First-principles data

We ran r2SCAN on SrMg2Ni9 (P4/mbm, No. 127) and found that its bulk elastic modulus is 123 GPa. We ran r2SCAN+rVV10 on Cs2Ge2SiO7 (Cc, No. 9) and found that its bulk elastic modulus is 56 GPa.